First-principles data

| compound | case | functional | remark | energy to split into adsorbed clusters of 2 and 2 atoms [eV] |
|---|---|---|---|---|
| Pt_4 on hydroxylated monoclinic HfO₂(1̄11), terminal OH density 2.3 nm⁻², bridging OH density 2.3 nm⁻² | lowest-energy geometry found, no chemical reaction with the support | DFT (PBEsol) | the same calculation in r2SCAN+rVV10 missed its lab check; rests on an intact structure that is metastable against reacting with the surface | 3.31 |